Simulation summary

the tetragonal In1 Mg1 Rh1 (001) surface in I4mm was studied in r²SCAN, where its E_surf equals 0.78 J/m^2.